Calculated properties

When La3Ag [Imm2] is calculated with r2SCAN, the La-5d N(EF) per eV per La atom is 0.98, the La-4f N(EF) per eV per La atom is 0.092 and the Ag-4d N(EF) per eV per Ag atom is 0.051.

We ran r2SCAN on Rb6Hg3F14 [P3, no. 143] and found that its formation energy per atom is -2.18 eV per atom.

When SnS2 [R-3m] is calculated with r²SCAN+rVV10, the elastic stiffness C11 is 135 GPa, the elastic stiffness C12 is 33.5 GPa, the elastic stiffness C13 is 10.7 GPa, the elastic stiffness C33 is 28.4 GPa, the elastic stiffness C44 is 8.5 GPa and the elastic stiffness C14 is -3.6 GPa.

We ran r2SCAN on La5Fe3In2 [I213] and found that its 5s orbital population per In atom (occupied states) is 1.2, its centre of gravity of the occupied In 5s states with respect to the Fermi energy is -5.71 eV, its 5p orbital population per In atom (occupied states) is 2.3 and its centre of gravity of the occupied In 5p states with respect to the Fermi energy is -1.80 eV.

We ran r2SCAN on barium gallate [Cmc21, no. 36] and found that its elastic stiffness C44 is 40.3 GPa, its elastic stiffness C55 is 32.4 GPa and its elastic stiffness C66 is 33.9 GPa.

When NaLa2PtO6 [P21/c, no. 14] is calculated with r2SCAN, the magnetic moment on the platinum atom is 0.32 μ_B.

When La2Ag2O2SeS [P4mm, no. 99] is calculated with r2SCAN, the mh* (ab plane) is 0.62 m_0 and the hole effective mass along c is 1.5 m_0.

When orthorhombic NdNiO3 is calculated with HSE06 (remark: 4f levels left out), the calculated energy gap for one spin direction is 3.91 eV.